DFT results

A neutral Zn vacancy (VZn) in orthorhombic Mg2Zn16P6Se9 (F222, no. 22) (Zn-rich) was studied in r²SCAN+rVV10, where its E_f equals 0.96 eV.
Within DFT (r2SCAN), a neutral Se vacancy (VSe) in monoclinic KPdSe (P21/c, no. 14) (Se-rich) is found to have an E_f of 3.32 eV.
Within r²SCAN+rVV10, a neutral Bi vacancy (VBi) in tetragonal LiBiS2 (I41/amd, no. 141) (Bi-rich) is found to have an E_f of 2.55 eV.
Within r²SCAN+U, a neutral vanadium vacancy (Vac_V) in orthorhombic AlV2O2(BO3) (Pbam, no. 55) (V-rich) is found to have an E_f of 1.17 eV.